Simulation summary

When Co3 Ge2 Si1 (space group P-3m1) is calculated with PBEsol+DMFT, the max. long-lived d moment (PM state) is 0.309 μ_B, the maximum equal-time d-shell moment is 1.350 μ_B and the QP mass enhancement is 1.494.

When Hf4 Mn1 (space group Ibam) is calculated with PBEsol+DMFT, the max. long-lived d moment (PM state) is 0.577 μ_B, the maximum equal-time d-shell moment is 2.041 μ_B and the QP mass enhancement is 1.224.

When NbIr4Al (space group F-43m) is calculated with PBEsol+DMFT, the max. long-lived d moment (PM state) is 0.067 μ_B, the maximum equal-time d-shell moment is 1.747 μ_B and the QP mass enhancement is 1.023.

We ran PBEsol+DMFT on C5 Nb4 (space group I4/m) and found that its max. long-lived d moment (PM state) is 0.028 μ_B, its maximum equal-time d-shell moment is 1.630 μ_B and its QP mass enhancement is 1.027.

When Co1 Pd1 Zn6 (space group P4/mmm) (at 5 GPa) is calculated with PBEsol+DMFT, the max. long-lived d moment (PM state) is 0.275 μ_B, the maximum equal-time d-shell moment is 1.294 μ_B and the QP mass enhancement is 1.289.

We ran PBEsol+DMFT on Ag1 I4 V1 (space group C2) and found that its max. long-lived d moment (PM state) is 2.098 μ_B and its maximum equal-time d-shell moment is 2.357 μ_B.

We ran PBEsol+DMFT on Ag1 Ni1 S2 (space group P6_3/mmc) (+2.25% biaxial strain in the (0001) plane, other dimensions held) and found that its max. long-lived d moment (PM state) is 0.338 μ_B, its maximum equal-time d-shell moment is 1.163 μ_B and its QP mass enhancement is 1.442.

When Te4 V5 (space group I4/m) is calculated with PBEsol+DMFT, the max. long-lived d moment (PM state) is 0.504 μ_B, the maximum equal-time d-shell moment is 1.940 μ_B and the QP mass enhancement is 1.706.

We ran PBEsol+DMFT on Ti2Nb2CrN5 (space group R-3m) (R-3m order with 43% unlike pairs) and found that its max. long-lived d moment (PM state) is 2.255 μ_B and its maximum equal-time d-shell moment is 2.654 μ_B.

We ran PBEsol+DMFT on Mn1 O3 Pb2 (space group P-3m1) (on the lattice of Ba2MnO3) and found that its max. long-lived d moment (PM state) is 4.885 μ_B and its maximum equal-time d-shell moment is 4.897 μ_B.

When Au1 Hf2 Ni2 (space group P4/mbm) (-3% biaxial strain in the (100) plane) is calculated with PBEsol+DMFT, the max. long-lived d moment (PM state) is 0.024 μ_B, the maximum equal-time d-shell moment is 1.027 μ_B and the QP mass enhancement is 1.068.

When C11b niobium disilicide is calculated with PBEsol+DMFT, the max. long-lived d moment (PM state) is 0.084 μ_B, the maximum equal-time d-shell moment is 1.720 μ_B and the QP mass enhancement is 1.065.

We ran PBEsol+DMFT on Mn4 Pb1 Se2 Te3 (space group I-4m2) (on the lattice of PbCd4Se2Te3) and found that its max. long-lived d moment (PM state) is 4.853 μ_B and its maximum equal-time d-shell moment is 4.868 μ_B.

We ran PBEsol+DMFT on Mn2 Si1 V1 (space group P4/mmm) and found that its max. long-lived d moment (PM state) is 0.406 μ_B, its maximum equal-time d-shell moment is 1.891 μ_B and its QP mass enhancement is 1.503.

When Mn1 S3 Se3 Sn2 (space group Cm) is calculated with PBEsol+DMFT, the max. long-lived d moment (PM state) is 3.455 μ_B and the maximum equal-time d-shell moment is 3.658 μ_B.

We ran PBEsol+DMFT on Nb2 Pd1 S6 (space group C2/m) (+2% uniaxial strain along [010]) and found that its max. long-lived d moment (PM state) is 0.000 μ_B, its maximum equal-time d-shell moment is 1.642 μ_B and its QP mass enhancement is 1.053.

When Fe2Co7 (space group P-62m) is calculated with PBEsol+DMFT, the max. long-lived d moment (PM state) is 1.855 μ_B and the maximum equal-time d-shell moment is 2.417 μ_B.

When Pt2 S10 V1 Zr2 (space group P-3m1) is calculated with PBEsol+DMFT, the max. long-lived d moment (PM state) is 1.206 μ_B, the maximum equal-time d-shell moment is 2.037 μ_B and the QP mass enhancement is 2.070.

We ran PBEsol+DMFT on Cu3 In1 O6 (space group Cmmm) and found that its max. long-lived d moment (PM state) is 0.405 μ_B, its maximum equal-time d-shell moment is 1.018 μ_B and its QP mass enhancement is 1.635.

When Ba1 Co1 La2 O12 Sr1 Te2 (space group R3) is calculated with PBEsol+DMFT, the max. long-lived d moment (PM state) is 2.857 μ_B and the maximum equal-time d-shell moment is 2.886 μ_B.

We ran PBEsol+DMFT on Co1 Mo1 Nb1 Ti1 (space group P4mm) (on the lattice of HfTiMoCo) and found that its max. long-lived d moment (PM state) is 0.321 μ_B, its maximum equal-time d-shell moment is 1.736 μ_B and its QP mass enhancement is 1.325.

When 1T-NbS2 (space group P-3m1) (+2% uniaxial strain along [11-20]) is calculated with PBEsol+DMFT, the max. long-lived d moment (PM state) is 0.165 μ_B, the maximum equal-time d-shell moment is 1.676 μ_B and the QP mass enhancement is 1.119.

When In1 Ni2 Pd1 (space group P4/mmm) is calculated with PBEsol+DMFT, the max. long-lived d moment (PM state) is 0.312 μ_B, the maximum equal-time d-shell moment is 1.008 μ_B and the QP mass enhancement is 2.216.

We ran PBEsol+DMFT on Au2 In2 Pd3 (space group C2/m) and found that its max. long-lived d moment (PM state) is 0.000 μ_B, its maximum equal-time d-shell moment is 0.643 μ_B and its QP mass enhancement is 1.008.

We ran PBEsol+DMFT on Cl6 Cr1 Cs2 In1 (space group Fm-3m) (remark: not the ground state) and found that its max. long-lived d moment (PM state) is 3.151 μ_B and its maximum equal-time d-shell moment is 3.312 μ_B.

When Co3 Mn5 Nb3 Zn1 (space group P3m1) is calculated with PBEsol+DMFT, the max. long-lived d moment (PM state) is 0.790 μ_B, the maximum equal-time d-shell moment is 2.164 μ_B and the QP mass enhancement is 1.570.

We ran PBEsol+DMFT on NbW6Al (space group P4/mmm) and found that its max. long-lived d moment (PM state) is 0.000 μ_B, its maximum equal-time d-shell moment is 1.691 μ_B and its QP mass enhancement is 1.007.

We ran PBEsol+DMFT on B19 TiAu (space group Pmma) (+1.5% uniaxial strain along [010], other dimensions held) and found that its max. long-lived d moment (PM state) is 0.610 μ_B, its maximum equal-time d-shell moment is 1.750 μ_B and its QP mass enhancement is 1.641.

When Ag1 Mn1 S2 (space group R3m) (on the lattice of AgMnSe2) is calculated with PBEsol+DMFT, the max. long-lived d moment (PM state) is 3.947 μ_B and the maximum equal-time d-shell moment is 4.074 μ_B.

We ran PBEsol+DMFT on Mn2NiPdAl4 (space group Pmmm) (+4.5% biaxial strain in the (001) plane) and found that its max. long-lived d moment (PM state) is 2.466 μ_B and its maximum equal-time d-shell moment is 2.907 μ_B.

We ran PBEsol+DMFT on Mg2 O6 Ti1 Zr1 (space group R3) (+2% biaxial strain in the (11-20) plane) and found that its max. long-lived d moment (PM state) is 0.000 μ_B and its maximum equal-time d-shell moment is 1.158 μ_B.

When MnGaB (space group Cmmm) is calculated with PBEsol+DMFT, the max. long-lived d moment (PM state) is 0.384 μ_B, the maximum equal-time d-shell moment is 1.880 μ_B and the QP mass enhancement is 1.494.